DFT results

When the recoil ejection of SiF from the surface of (110)-oriented Si slab terminated with one H per top atom and then given 7.2 F-for-H substitutions per nm² (SiF with 3 Si-Si bonds to the surface given 8.874 eV of translational energy straight out along the normal, its Si starting 1.33 Å under the highest atom, single run in a 1.25 nm² cell at 0 K) is calculated with r²SCAN molecular dynamics, the potential energy change at 8.79 fs is 0.89 eV, the potential energy change at 17.79 fs is 2.39 eV, the potential energy change at 29.79 fs is 4.11 eV, the potential energy change at 41.79 fs is 5.18 eV, the potential energy change at 59.79 fs is 6.36 eV and the potential energy change at 82.29 fs is 7.14 eV. We ran r²SCAN molecular dynamics on the recoil ejection of H from the surface of Si0.5Ge0.5(100) with Si–OH and Ge–H on each dimer, the two orientations alternating along the row (one trajectory with 3.315 eV imparted along the outward normal to H lying 0.64 Å below the uppermost atom and held to the surface by 1 H-Ge bond, 1.22 nm² surface cell at 0 K) and found that its potential energy change at 2.26 fs is 0.99 eV, its potential energy change at 5.22 fs is 2.21 eV, its potential energy change at 9.55 fs is 2.76 eV and its potential energy change at 15.58 fs is 2.99 eV. We ran r²SCAN molecular dynamics on the recoil ejection of O from the surface of initially bare Al(110), then modified (added O: 13.3 per nm²) (kick along the outward normal to the O atom, which has 2 O-Al bonds to the surface and is outermost, 0.90 nm² cell at 0 K, one trajectory after a recoil of 10.72 eV) and found that its potential energy change at 4.86 fs is 1.64 eV, its potential energy change at 10.49 fs is 4.78 eV, its potential energy change at 16.59 fs is 7.05 eV, its potential energy change at 26.66 fs is 8.28 eV, its potential energy change at 39.33 fs is 9.04 eV and its potential energy change at 54.89 fs is 9.23 eV. We ran r²SCAN molecular dynamics on the recoil ejection of F from the surface of amorphous HfO2 with 6.7 OH per nm², then modified (OH replaced by F: 3.3 per nm²) (kick along the outward normal to the F atom, which has 2 F-Hf bonds to the surface and lies 1.93 Å below the highest atom, 1.19 nm² cell at 0 K, one trajectory after a recoil of 9.932 eV) (remark: the fragment may still share charge with the slab where its flight was stopped; a learned potential made the glass) and found that its potential energy change at 48.13 fs is 6.70 eV, its potential energy change at 58.63 fs is 7.08 eV and its potential energy change at 69.13 fs is 7.29 eV. We ran r²SCAN molecular dynamics on one impact of a neutral 35 eV Ar atom on Cl-covered Cu(111) (9.1 Cl nm⁻², added to the bare surface) (perpendicular impact on a slab at 0 K, lateral offsets of 0.84 Å from Cl lying 1.6 Å above the uppermost host atom and 0.17 Å from Cu lying 0.4 Å below it, depth positive below that atom) (remark: one trajectory, not a mean) and found that its potential energy change at 1 fs is -0.01 eV, its potential energy change at 6 fs is 0.07 eV, its potential energy change at 11 fs is 0.97 eV, its potential energy change at 16.2 fs is 5.54 eV, its potential energy change at 22.2 fs is 13.01 eV and its potential energy change at 29.8 fs is 9.21 eV. We ran r²SCAN molecular dynamics on one impact of a neutral 50 eV Ar atom on β-Si3N4(0001) (6.0 NH2, 6.0 NH per nm²) after NH2 → F exchange at 4.0 per nm² (normally incident, aim offset 0.1 Å from the highest Si atom, line passing H (0.8 Å above the top) at 0.54 Å and N (at the top) at 0.95 Å, slab 0 K, depth origin at the host's highest atom, increasing downward, negative above) (remark: one trajectory, not a mean) and found that its potential energy change at 29.5 fs is 17.91 eV, its potential energy change at 31.7 fs is 22.80 eV, its potential energy change at 57.2 fs is 31.69 eV, its potential energy change at 74.9 fs is 29.10 eV, its potential energy change at 92.5 fs is 25.37 eV and its potential energy change at 126 fs is 24.08 eV. When one impact of a neutral 50 eV Ar atom on α-quartz SiO2(0001) with 9.7 geminal silanols per nm², after 6.3 exchanges per nm² of OH for F (incident along the normal, aimed at a point 0.1 Å from the highest Si atom, on a line that passes 1.10 Å from F 0.1 Å above the top and 1.50 Å from O 0.4 Å below the top, slab at 0 K, depths below the host's highest atom, negative above it) is calculated with r²SCAN molecular dynamics (remark: one trajectory, not a mean), the potential energy change at 0.8 fs is -0.02 eV, the potential energy change at 5 fs is 0.12 eV, the potential energy change at 9.2 fs is 1.54 eV, the potential energy change at 13.6 fs is 8.32 eV, the potential energy change at 18.6 fs is 14.31 eV and the potential energy change at 22.2 fs is 18.68 eV. When one impact of a neutral 25 eV Ar atom on Cl-covered W(110) (7.1 Cl nm⁻², added to the bare surface) (incident along the normal, aimed at a point 0.1 Å from the highest atom, which is Cl, on a line that passes 0.08 Å from Cl 1.9 Å above the top and 1.30 Å from W 0.1 Å below the top, slab at 0 K, depths below the host's highest atom, negative above it) is calculated with r²SCAN molecular dynamics (remark: one trajectory, not a mean), the potential energy change at 233.1 fs is 9.12 eV and the potential energy change at 440.7 fs is 8.80 eV.